First-principles data

formula & space group & system & theory & remark & result \\
\hline
ZrRuSi & P-62m & r2SCAN structure & DFT (PBEsol) & - & ρλ along the a axis at constant λ 39.3 ×10⁻¹⁶ Ω m²; ρλ along the c axis at constant λ 6.76 ×10⁻¹⁶ Ω m²; product of bulk resistivity and electron mean free path ρ0λ (constant λ, conductivity averaged over directions) 15.1 ×10⁻¹⁶ Ω m² \\
SrCu & P63/mmc & r2SCAN structure & DFT (PBEsol) & without dispersion, so weakly bound layers or chains may lie too far apart & ρλ along the a axis at constant λ 21.6 ×10⁻¹⁶ Ω m²; ρλ along the c axis at constant λ 18.6 ×10⁻¹⁶ Ω m²; product of bulk resistivity and electron mean free path ρ0λ (constant λ, conductivity averaged over directions) 20.5 ×10⁻¹⁶ Ω m² \\
Sc2Pt3Si2 & Pbam & r2SCAN structure, axes c < a < b & HSE06 hybrid DFT & - & ρλ along the a axis at constant λ 147 ×10⁻¹⁶ Ω m²; ρ₀λ product along b (constant mean free path approximation) 71.6 ×10⁻¹⁶ Ω m²; ρλ along the c axis at constant λ 48.2 ×10⁻¹⁶ Ω m²; product of bulk resistivity and electron mean free path ρ0λ (constant λ, conductivity averaged over directions) 72.2 ×10⁻¹⁶ Ω m² \\
MoNiP2 & P63/mmc & structure optimized with r2SCAN & r2SCAN meta-GGA & - & ρλ along the a axis at constant λ 21.2 ×10⁻¹⁶ Ω m²; ρλ along the c axis at constant λ 20.2 ×10⁻¹⁶ Ω m²; product of bulk resistivity and electron mean free path ρ0λ (constant λ, conductivity averaged over directions) 20.9 ×10⁻¹⁶ Ω m² \\
CaGa2 & P63/mmc & r2SCAN structure & r2SCAN meta-GGA & - & ρλ along the a axis at constant λ 69.6 ×10⁻¹⁶ Ω m²; ρλ along the c axis at constant λ 137 ×10⁻¹⁶ Ω m²; product of bulk resistivity and electron mean free path ρ0λ (constant λ, conductivity averaged over directions) 83.3 ×10⁻¹⁶ Ω m² \\
orthorhombic OsB2 & Pmmn & r2SCAN structure, axes a < c < b & DFT (PBEsol) & - & ρλ along the a axis at constant λ 17.4 ×10⁻¹⁶ Ω m²; ρ₀λ product along b (constant mean free path approximation) 12.6 ×10⁻¹⁶ Ω m²; ρλ along the c axis at constant λ 16.0 ×10⁻¹⁶ Ω m²; product of bulk resistivity and electron mean free path ρ0λ (constant λ, conductivity averaged over directions) 15.1 ×10⁻¹⁶ Ω m² \\
B2CI5La4 & C2/m & r2SCAN-relaxed structure, b < c < a & r2SCAN meta-GGA & without dispersion, so weakly bound layers or chains may lie too far apart & product of bulk resistivity and electron mean free path ρ0λ (constant λ, conductivity averaged over directions) 119 ×10⁻¹⁶ Ω m² \\
γ′-AlPt3 & - & structure optimized with r2SCAN & LAK & the lattice has imaginary phonons at 295 K in one or more functionals & resistivity–mean free path product, constant-λ approximation 10.1 ×10⁻¹⁶ Ω m² \\
Ni3Ti-type HfPd3 & - & structure optimized with r2SCAN & HSE06 hybrid DFT & - & ρλ along the a axis at constant λ 45.1 ×10⁻¹⁶ Ω m²; ρλ along the c axis at constant λ 27.0 ×10⁻¹⁶ Ω m²; product of bulk resistivity and electron mean free path ρ0λ (constant λ, conductivity averaged over directions) 36.9 ×10⁻¹⁶ Ω m² \\
BaPd & Cmcm & DFT-r2SCAN optimised structure, a0 < c0 < b0 & r²SCAN+SOC & - & ρλ along the a axis at constant λ 148 ×10⁻¹⁶ Ω m²; ρ₀λ product along b (constant mean free path approximation) 129 ×10⁻¹⁶ Ω m²; ρλ along the c axis at constant λ 68.4 ×10⁻¹⁶ Ω m²; product of bulk resistivity and electron mean free path ρ0λ (constant λ, conductivity averaged over directions) 103 ×10⁻¹⁶ Ω m² \\
Sb3ZnZr5 & P63/mcm & structure optimized with r2SCAN & DFT (PBEsol) & - & ρλ along the a axis at constant λ 28.8 ×10⁻¹⁶ Ω m²; ρλ along the c axis at constant λ 22.4 ×10⁻¹⁶ Ω m²; product of bulk resistivity and electron mean free path ρ0λ (constant λ, conductivity averaged over directions) 26.3 ×10⁻¹⁶ Ω m² \\
BaIr2B2 & I4/mmm & r2SCAN structure & r²SCAN+SOC & - & ρλ along the a axis at constant λ 24.1 ×10⁻¹⁶ Ω m²; ρλ along the c axis at constant λ 45.3 ×10⁻¹⁶ Ω m²; product of bulk resistivity and electron mean free path ρ0λ (constant λ, conductivity averaged over directions) 28.6 ×10⁻¹⁶ Ω m² \\
zirconium carbosulfide MAX phase & - & structure optimized with r2SCAN & HSE06 hybrid DFT & - & ρλ along the a axis at constant λ 24.4 ×10⁻¹⁶ Ω m²; ρλ along the c axis at constant λ 49.8 ×10⁻¹⁶ Ω m²; product of bulk resistivity and electron mean free path ρ0λ (constant λ, conductivity averaged over directions) 29.4 ×10⁻¹⁶ Ω m² \\
delta-Ni2Al3 & P-3m1 & - & LAK & not checked against measurements & ρλ along the a axis at constant λ 12.7 ×10⁻¹⁶ Ω m²; ρλ along the c axis at constant λ 21.5 ×10⁻¹⁶ Ω m²; direction-averaged ρ₀λ product (constant mean free path approximation) 14.7 ×10⁻¹⁶ Ω m² \\
As6Ir7Mg4 & Im-3m & structure optimized with r2SCAN & DFT (PBEsol) & - & resistivity–mean free path product, constant-λ approximation 24.4 ×10⁻¹⁶ Ω m² \\
MgPd2 & Pnma & r2SCAN structure, axes b < a < c & HSE06 hybrid DFT & - & ρλ along the a axis at constant λ 14.5 ×10⁻¹⁶ Ω m²; ρ₀λ product along b (constant mean free path approximation) 29.4 ×10⁻¹⁶ Ω m²; ρλ along the c axis at constant λ 15.0 ×10⁻¹⁶ Ω m²; product of bulk resistivity and electron mean free path ρ0λ (constant λ, conductivity averaged over directions) 17.7 ×10⁻¹⁶ Ω m² \\
Mo3NPt2 & P4132 & structure optimized with r2SCAN & HSE06 hybrid DFT & - & resistivity–mean free path product, constant-λ approximation 73.1 ×10⁻¹⁶ Ω m² \\
Sn2Y & Cmcm & r²SCAN geometry, c < a < b setting & LAK & - & ρλ along the a axis at constant λ 17.8 ×10⁻¹⁶ Ω m²; ρ₀λ product along b (constant mean free path approximation) 21.5 ×10⁻¹⁶ Ω m²; ρλ along the c axis at constant λ 12.5 ×10⁻¹⁶ Ω m²; product of bulk resistivity and electron mean free path ρ0λ (constant λ, conductivity averaged over directions) 16.4 ×10⁻¹⁶ Ω m² \\
BiPd & P63/mmc & - & HSE06 hybrid DFT & not checked against measurements & ρλ along the a axis at constant λ 9.73 ×10⁻¹⁶ Ω m²; ρλ along the c axis at constant λ 12.0 ×10⁻¹⁶ Ω m²; direction-averaged ρ₀λ product (constant mean free path approximation) 10.4 ×10⁻¹⁶ Ω m² \\
HfAs2 & Pnma & r2SCAN structure, axes b < a < c & LAK & - & ρλ along the a axis at constant λ 68.6 ×10⁻¹⁶ Ω m²; ρ₀λ product along b (constant mean free path approximation) 103 ×10⁻¹⁶ Ω m²; ρλ along the c axis at constant λ 166 ×10⁻¹⁶ Ω m²; product of bulk resistivity and electron mean free path ρ0λ (constant λ, conductivity averaged over directions) 98.9 ×10⁻¹⁶ Ω m² \\
AlSiSr & P-6m2 & structure optimized with r2SCAN & LAK & - & ρλ along the a axis at constant λ 17.8 ×10⁻¹⁶ Ω m²; ρλ along the c axis at constant λ 29.5 ×10⁻¹⁶ Ω m²; product of bulk resistivity and electron mean free path ρ0λ (constant λ, conductivity averaged over directions) 20.5 ×10⁻¹⁶ Ω m² \\
GePdY & Imm2 & DFT-r2SCAN optimised structure, a0 < c0 < b0 & LAK & - & ρλ along the a axis at constant λ 14.4 ×10⁻¹⁶ Ω m²; ρ₀λ product along b (constant mean free path approximation) 48.4 ×10⁻¹⁶ Ω m²; ρλ along the c axis at constant λ 41.3 ×10⁻¹⁶ Ω m²; product of bulk resistivity and electron mean free path ρ0λ (constant λ, conductivity averaged over directions) 26.2 ×10⁻¹⁶ Ω m² \\
InLa2Pd2 & P4/mbm & structure optimized with r2SCAN & LAK & - & ρλ along the a axis at constant λ 18.9 ×10⁻¹⁶ Ω m²; ρλ along the c axis at constant λ 19.4 ×10⁻¹⁶ Ω m²; product of bulk resistivity and electron mean free path ρ0λ (constant λ, conductivity averaged over directions) 19.1 ×10⁻¹⁶ Ω m² \\
tungsten digermanide & Pnma & structure optimized with r2SCAN, axes chosen so that c > a > b & HSE06 hybrid DFT & - & ρλ along the a axis at constant λ 110 ×10⁻¹⁶ Ω m²; ρ₀λ product along b (constant mean free path approximation) 81.5 ×10⁻¹⁶ Ω m²; ρλ along the c axis at constant λ 103 ×10⁻¹⁶ Ω m²; product of bulk resistivity and electron mean free path ρ0λ (constant λ, conductivity averaged over directions) 96.6 ×10⁻¹⁶ Ω m² \\
L12 Rh3Ti & - & - & HSE06 hybrid DFT & not checked against measurements & resistivity–mean free path product, constant-λ approximation 7.84 ×10⁻¹⁶ Ω m² \\
NiZnSb & F-43m & - & LAK & not checked against measurements & resistivity–mean free path product, constant-λ approximation 9.91 ×10⁻¹⁶ Ω m² \\
Ir2LaSi2 & P4/nmm & structure optimized with r2SCAN & r2SCAN meta-GGA & - & ρλ along the a axis at constant λ 11.5 ×10⁻¹⁶ Ω m²; ρλ along the c axis at constant λ 36.4 ×10⁻¹⁶ Ω m²; product of bulk resistivity and electron mean free path ρ0λ (constant λ, conductivity averaged over directions) 14.9 ×10⁻¹⁶ Ω m² \\
Cu2Se2Tl & I4/mmm & structure optimized with r2SCAN & r²SCAN+SOC & - & ρλ along the a axis at constant λ 17.2 ×10⁻¹⁶ Ω m²; ρλ along the c axis at constant λ 61.4 ×10⁻¹⁶ Ω m²; product of bulk resistivity and electron mean free path ρ0λ (constant λ, conductivity averaged over directions) 22.7 ×10⁻¹⁶ Ω m² \\
Ca4In2N & I41/amd & structure optimized with r2SCAN & LAK & - & ρλ along the a axis at constant λ 26.8 ×10⁻¹⁶ Ω m²; ρλ along the c axis at constant λ 123 ×10⁻¹⁶ Ω m²; product of bulk resistivity and electron mean free path ρ0λ (constant λ, conductivity averaged over directions) 36.2 ×10⁻¹⁶ Ω m² \\
CaZn5 & P6/mmm & - & TASK & not checked against measurements & ρλ along the a axis at constant λ 12.8 ×10⁻¹⁶ Ω m²; ρλ along the c axis at constant λ 11.2 ×10⁻¹⁶ Ω m²; direction-averaged ρ₀λ product (constant mean free path approximation) 12.2 ×10⁻¹⁶ Ω m² \\
In3Pd2 & P-3m1 & - & LAK & not checked against measurements & ρλ along the a axis at constant λ 13.4 ×10⁻¹⁶ Ω m²; ρλ along the c axis at constant λ 19.8 ×10⁻¹⁶ Ω m²; direction-averaged ρ₀λ product (constant mean free path approximation) 15.0 ×10⁻¹⁶ Ω m² \\
ReSiTi & P-62m & structure optimized with r2SCAN & LAK & - & ρλ along the a axis at constant λ 60.8 ×10⁻¹⁶ Ω m²; ρλ along the c axis at constant λ 19.8 ×10⁻¹⁶ Ω m²; product of bulk resistivity and electron mean free path ρ0λ (constant λ, conductivity averaged over directions) 35.9 ×10⁻¹⁶ Ω m² \\